Simulation summary

With DFT-PBEsol, we obtain for HfTiSn$_{2}$C$_{4}$ (P3m1, no. 156) a lowest zone-center optical phonon frequency (negative if imaginary) of 59.16 cm-1.
Calculations on VAu7 (Fm-3m) (on the lattice of VRh7) with DFT-HSE06 (remark: without LO-TO splitting) yield a highest-frequency Γ mode without LO–TO splitting of 314 cm-1.
With r2SCAN-L, we obtain for Pd$_{2}$Ag$_{2}$Zn (I4/mmm, no. 139) an enthalpy of formation of -0.29 eV per atom.
With DFT-r2SCAN, we obtain for Mo$_{3}$Pt (P2/m, no. 10) a ⟨d⟩ from the Pt site to its 14 NNs of 2.924 angstrom.
Calculations on PdPb$_{2}$ (I4/mcm, no. 140) with r2SCAN+SOC yield a near-Fermi-level density of states (DOS, window half-width ≈ 0.2 eV) of 0.490 states/eV per atom.
With DFT-PBEsol, we obtain for LiTiZnGa (Pmmm, no. 47) a K$_{0}$ of 86 GPa.
With DFT-r2SCAN, we obtain for CsHgInBr$_{6}$ (P312, no. 149) a lowest zone-center optical phonon frequency (negative if imaginary) of 29.01 cm-1, a mean electronic dielectric constant ε$_{∞}$ of 3.135 and an orientationally averaged refractive index in the long-wavelength limit of 1.770.
Calculations on Ta$_{2}$ZrV$_{2}$N$_{5}$ (P3m1, no. 156) with PET-OMAD-S (machine-learned potential) yield an enthalpy of formation of -1.35 eV per atom.
With BLYP, we obtain for MoPtCu (P$\bar{6}$m2, no. 187) a near-Fermi-level density of states (DOS, window half-width ≈ 0.2 eV) of 0.500 states/eV per atom and a mean carrier speed at the Fermi energy of 4.388 10⁵ m/s.
With DFT-r2SCAN, we obtain for Sn$_{2}$Si (P3m1, no. 156) a mass density of 4.933 g/cm³, a mean nearest-neighbor separation of 2.638 angstrom, an a-axis lattice constant of 4.378 angstrom, a c-axis lattice parameter of 10.77 angstrom and a ⟨d⟩ from the Sn site to its 4 NNs of 2.708 angstrom.
With CAM-B3LYP, we obtain for Sr2CrNbO6 (C2/m) (+3% uniaxial strain along [010]) (remark: not the ground state) a volume per atom of 12.4 Å³ per atom.
With optB88-vdW, we obtain for Zn$_{2}$PtAg (Pmmm, no. 47) a volume per atom of 15.4 Å³ per atom.
With DFT-PBEsol, we obtain for LaPd4Au (Cmmm) a near-Fermi-level density of states (DOS, window half-width ≈ 0.2 eV) of 0.554 states/eV per atom, a Voigt–Reuss–Hill shear modulus of 54.25 GPa, a VRH Young's modulus of 144.9 GPa, a Drude plasma energy ħω_p averaged over directions of 4.284 eV, an orientation-averaged ρλ product of 13.87 10⁻¹⁶ Ω m² and a Poisson's ratio (Voigt–Reuss–Hill average) of 0.336.
Calculations on YSF (Pnma, no. 62) (-3% biaxial (001) strain at constant perpendicular cell length) with DFT-HSE06 yield a calculated minimum vertical band gap of 4.513 eV.
With M06, we obtain for Ba$_{2}$SrAs$_{2}$ (P$\bar{3}$m1, no. 164) a calculated minimum vertical band gap of 1.788 eV.
With DFT-r2SCAN, we obtain for Sr2Ir3Ge (R-3m) an enthalpy of formation of -0.41 eV per atom.
Calculations on In$_{2}$SnCl$_{2}$Br$_{2}$ (C2/m, no. 12) with rVV10 (remark: without LO-TO splitting) yield a highest-frequency Γ mode without LO–TO splitting of 199 cm-1.
With DFT-PBEsol, we obtain for SbTlF$_{6}$ (R$\bar{3}$, no. 148) a volume per atom of 23.7 Å³ per atom.
With DFT-PBEsol, we obtain for CoNiW$_{2}$As$_{4}$ (P$\bar{3}$m1, no. 164) a lowest zone-center optical phonon frequency (negative if imaginary) of 87.82 cm-1.
Calculations on LiBeAs (P6$_{3}$/mmc, no. 194) with revTPSS yield a near-Fermi-level density of states (DOS, window half-width ≈ 0.2 eV) of 0.099 states/eV per atom.
With PET-OMAD-S (machine-learned potential), we obtain for Ba$_{2}$STe (R3m, no. 160) an enthalpy of formation of -1.61 eV per atom.
Calculations on NaY$_{2}$AgSe$_{4}$ (P2/m, no. 10) with DFT-HSE06 yield a calculated minimum vertical band gap of 2.861 eV.
With optB88-vdW, we obtain for GeS2 (Pnnm) a calculated minimum vertical band gap of 0.652 eV.
With DFT-PBEsol, we obtain for Ba$_{4}$PI$_{4}$Br (C2/m, no. 12) (+1.6% (100) biaxial strain) (remark: without LO-TO splitting) a highest-frequency Γ mode without LO–TO splitting of 198 cm-1.